According to PBEsol+D3, In4O4TeSe (space group No. 65) (remark: doubtful: it includes the strain energy of another functional's geometry) has an energy of formation of -1.0 eV/atom.
At the PBE+D3(BJ) level, Nb2Mo2O11 (niobium molybdenum oxide) (space group No. 166) shows an energy of formation of -2.3 eV/atom.
According to MACE-MPA-0 (machine-learned potential), ordered Sn0.6Ge0.4 (space group No. 166) (remark: doubtful: it includes the strain energy of another functional's geometry) has an energy of formation of 0.2 eV/atom.
At the PET-OMat-S (machine-learned potential) level, NbAlC2 (space group P4/mmm) shows an energy of formation of 0.0 eV/atom.